Computed values

r2SCAN+rVV10 predicts that FePdNi intermetallic (space group #187) (remark: doubtful: it includes the strain energy of another functional's geometry) has a formation enthalpy of -0.02 eV per atom. DFT (LDA) gives L12 ScGa₃ a formation enthalpy of -0.57 eV per atom. PET-OMat-S (machine-learned potential) predicts that NpAlGa intermetallic (space group #191) (P6/mmm order with 20% unlike pairs) has a formation enthalpy of -0.14 eV per atom. DFT-HSE06 predicts that MgY2GaO (space group P4/mmm) (remark: doubtful: it includes the strain energy of another functional's geometry) has a formation enthalpy of -1.40 eV per atom. DFT (LDA) gives the potassium palladium mercury chloride K₂PdHg₂Cl₈ (space group #12) (remark: doubtful: it includes the strain energy of another functional's geometry) a formation enthalpy of -1.33 eV per atom. r2SCAN+rVV10 gives Cu1 Mo1 Se3 Te1 (space group #6) (remark: doubtful: it includes the strain energy of another functional's geometry) a formation enthalpy of -0.17 eV per atom. DFT-r2SCAN predicts that CuAgSb2O4 (space group Pmn21) has a formation enthalpy of -0.87 eV per atom. MACE-MPA-0 (machine-learned potential) predicts that FeAg₂Al₃Ga₃ intermetallic (space group #189) has a formation enthalpy of -0.10 eV per atom. MS-PBEl gives the yttrium palladium bismuth arsenide Y₂Pd₁₂BiAs (space group #139) (remark: doubtful: it includes the strain energy of another functional's geometry) a formation enthalpy of -0.52 eV per atom. MACE-MPA-0 (machine-learned potential) gives Ba1 Li2 S1 Se2 Si1 Te1 (space group #8) a formation enthalpy of -1.17 eV per atom. DFT-r2SCAN predicts that TiMo3S2Te6 (space group P3m1) (remark: doubtful: it includes the strain energy of another functional's geometry) has a formation enthalpy of -0.50 eV per atom. DFT (LDA) gives Ca2 F1 Ni1 O3 (space group #129) (remark: doubtful: it includes the strain energy of another functional's geometry) a formation enthalpy of -2.77 eV per atom. DFT-HSE06 predicts that Nb2WSiGe5 (space group C2) has a formation enthalpy of -0.27 eV per atom. DFT-HSE06 gives SrB2O3F2 (space group P31m) (remark: doubtful: it includes the strain energy of another functional's geometry) a formation enthalpy of -3.09 eV per atom. DFT (LDA) gives Cl1 I2 Na3 (space group #44) (remark: doubtful: it includes the strain energy of another functional's geometry) a formation enthalpy of -1.54 eV per atom. rVV10 predicts that C₃H₅ClN₂Se (space group #14) has a formation enthalpy of -0.15 eV per atom. DFT-PBEsol predicts that NbPt₇ intermetallic (space group #225) has a formation enthalpy of -0.30 eV per atom. DFT-HSE06 gives Cs3 O4 Sb1 (space group #44) a formation enthalpy of -1.55 eV per atom. MACE-MPA-0 (machine-learned potential) predicts that the barium indium oxide Ba₂In₂O₅ (space group #12) has a formation enthalpy of -2.14 eV per atom. DFT-HSE06 predicts that Nb2FeNi9 (space group P4/mmm) (remark: doubtful) has a formation enthalpy of -0.13 eV per atom. DFT-r2SCAN predicts that Zn3Cd3SSe5 (space group P3m1) has a formation enthalpy of -0.77 eV per atom. PET-OMAD-S (machine-learned potential) gives YSc2As3 (space group I4/mmm) a formation enthalpy of -1.45 eV per atom. DFT-HSE06 predicts that F1 Li6 O5 P1 (space group #216) has a formation enthalpy of -2.39 eV per atom. MS2 gives the titanium platinum phosphide TiPt₅P (space group #123) (remark: doubtful: it includes the strain energy of another functional's geometry) a formation enthalpy of -0.66 eV per atom. DFT-PBEsol predicts that Y₂Ru₃Li intermetallic (space group #166) has a formation enthalpy of -0.15 eV per atom. mBEEF predicts that FeCo2Ni2 (space group R3m) (remark: doubtful: it includes the strain energy of another functional's geometry) has a formation enthalpy of 0.00 eV per atom. DFT-PBEsol predicts that the palladium copper antimonide Pd₅Cu₂Sb (space group #139) has a formation enthalpy of -0.28 eV per atom. MACE-MPA-0 (machine-learned potential) predicts that Fe₉Al₂Pt intermetallic (space group #164) has a formation enthalpy of -0.12 eV per atom. DFT (LDA) gives Al4 In2 P5 Sb1 (space group #156) (remark: doubtful: it includes the strain energy of another functional's geometry) a formation enthalpy of -0.36 eV per atom. rev-vdW-DF2 gives Ni₂CuIn₅ intermetallic (space group #44) (remark: doubtful: it includes the strain energy of another functional's geometry) a formation enthalpy of 0.03 eV per atom. DFT-PBEsol gives As1 Ge1 Nb1 (space group #129) a formation enthalpy of -0.53 eV per atom. rev-vdW-DF2 gives the calcium aluminum telluride Ca₂Al₂Te₅ (space group #164) a formation enthalpy of -0.94 eV per atom.